crystal & symmetry & method & electron effective mass [m₀] \\
\hline
Ba2ZrPbO6 & Fm-3m & LDA (VWN) & 0.38 \\